First-principles data

| compound | space group | functional | average distance from the Tl site to its first coordination shell [angstrom] |
|---|---|---|---|
| monoclinic ordered TlCuCl₁.₅Br₁.₅ | Cm | DFT (PBEsol) | 3.657 |